Calculated properties

Within hybrid DFT (HSE06), SrAg2Sn3 (space group P6/mmm) is found to have a calculated VBM–CBM gap of 0.0 eV.

Within PBEsol+SOC, Fe2As2O7 (space group C2/m) is found to have a D(E) averaged from about 0.4 eV below to about 0.4 eV above E_F of 0.495 states/eV per atom, a largest single-site spin moment (m_max) of 3.627 Bohr magnetons and a highest atom-resolved orbital moment m_L in absolute value of 0.067 Bohr magnetons.

Within DFT-PBEsol, LaIr (space group C2/m) is found to have a mean atomic volume of 29 Å³ per atom.

Within rev-vdW-DF2, MgCu3S2Te2 (space group R3m) is found to have a D(E) averaged from about 0.2 eV below to about 0.2 eV above E_F of 0.564 states/eV per atom.

BaZn4GeSi2 (space group P4/mmm) was studied in PET-OMat-S (machine-learned potential) (remark: without LO-TO splitting), where its highest-frequency Γ mode without LO–TO splitting equals 337 cm⁻¹.

Within DFT-PBEsol, ordered CdS0.5Se0.25Te0.25 (space group I-4) is found to have a bulk modulus of 53 GPa.

CaSnSSe (space group Pmm2) was studied in hybrid DFT (HSE06), where its calculated VBM–CBM gap equals 0.3 eV.

Within DFT (LDA), L10 AuCu (space group P4/mmm) is found to have a D(E) averaged from about 0.2 eV below to about 0.2 eV above E_F of 0.263 states/eV per atom and an avg. Fermi velocity v_F of 10.92 10⁵ m/s.